First-principles data

PBE+D3(BJ) gives monoclinic AlCl3 in C2/m ([010] axis strained uniaxially by +0.5%) (remark: without LO-TO splitting) an ω_max(Γ) of 440 cm⁻¹.